At the r2SCAN level, Re6RuPt (P-6m2) shows a shear elastic modulus of 197 GPa and an E-modulus of 500 GPa. At the PBEsol level, HfBeGe (P-6m2) shows a shear elastic modulus of 114 GPa and an E-modulus of 272 GPa. At the r2SCAN+rVV10 level, trigonal In2VTe4 (P-3m1, #164) shows a shear elastic modulus of 15 GPa and an E-modulus of 39 GPa. At the r2SCAN level, GaGeCN (R3m) shows a shear elastic modulus of 137 GPa and an E-modulus of 332 GPa. At the r2SCAN+rVV10 level, orthorhombic Sn3SbTe2 (Immm, #71) shows a shear elastic modulus of 25 GPa and an E-modulus of 65 GPa. According to r2SCAN, monoclinic Ta2CoNi4 (C2/m, #12) has a shear elastic modulus of 91 GPa and an E-modulus of 241 GPa. According to r2SCAN, CaGeN2 (Pca21) has a shear elastic modulus of 79 GPa and an E-modulus of 199 GPa. According to r2SCAN, trigonal LiIn4Se5 (P-3m1, #164) has a shear elastic modulus of 12 GPa and an E-modulus of 29 GPa.